[r2SCAN+D3(BJ)] tetragonal Rh5Zn4Si(101) surface in P4/mmm, 11.6 Å thick: N(E) within ~0.2 eV of EF = 0.478 states/eV per atom
[DFT-PBEsol] cubic MgScCuZn(110) surface in F-43m, 4.5 Å thick: surface energy per unit area = 1.29 J m⁻²
[DFT-HSE06] triclinic Ti5Mo in P-1: N(E) within ~0.2 eV of EF = 0.765 states/eV per atom
[DFT-r2SCAN] NaGdSe2 in R-3m, (11-20) surface, 8.3 Å film: surface energy per unit area = 0.76 J m⁻²
[TASK] cubic SrCaSn(110) surface in F-43m, 8.2 Å thick: valence band maximum below the vacuum level = 3.05 eV
[DFT-HSE06] rhombohedral AgCuF6 in R-3: net magnetic moment μ = 0.00 Bohr magnetons per atom
[DFT-PBEsol] tetragonal MgLaAgSi2(100) surface in I-4m2, 6.4 Å thick (remark: doubtful): N(E) within ~0.2 eV of EF = 0.623 states/eV per atom
[SCAN+rVV10] hexagonal Ti6ZnAs2 in P-62m: N(E) within ~0.2 eV of EF = 0.672 states/eV per atom
[DFT-r2SCAN] Sc2SbSe in P-6m2: length of lattice vector a = 4.011 angstrom, c-axis lattice parameter = 6.721 angstrom
[DFT-r2SCAN] Sr3Ti2RhO9 in P-3m1, V substituting for Ti, 1 in 6: N(E) within ~0.4 eV of EF = 0.220 states/eV per atom, spin polarization P close to the Fermi level = -48.46 %, cell spin magnetic moment = 2 Bohr magnetons, maximum spin magnetic moment on a single atom = 0.370 Bohr magnetons
[r2SCAN+D3(BJ)] monoclinic In4Al3P5Sb2 in Cm, point defect Va_Al^× (site 3 of 3), 42-atom simulation cell: calculated gap between the highest occupied and lowest unoccupied levels = 0.000 eV
[DFT-PBEsol] CsLiZrF6 in P312, (11-20) surface, 5.5 Å film: surface energy per unit area = 0.18 J m⁻²
[SevenNet-l3i5 (machine-learned potential)] orthorhombic TlHgCl3 in Pnma: volume per atom = 32.1 Å^3/atom
[DFT-PBEsol] orthorhombic RbKAuAs in Ama2: Debye characteristic temperature from elastic data = 139.6 K
[DFT-PBEsol] Sn6AsTe3S2 in C2/m, Ti substituting for Sn (site 1 of 2), 1 in 18 (remark: doubtful): N(E) within ~0.4 eV of EF = 0.212 states/eV per atom
[DFT-HSE06] cubic TiAuCuIn(110) surface in F-43m, 6.8 Å thick: N(E) within ~0.2 eV of EF = 0.648 states/eV per atom